Formula; Symmetry; Functional; Remark; Energy of mixing from Ba4Li3AgAs4 and Sr4Li3AgAs4 in the Imm2 structure [meV/atom]
AgLi3Sr2Ba2As4; Imm2; LDA; doubtful: it includes the strain energy of another functional's geometry; 9.583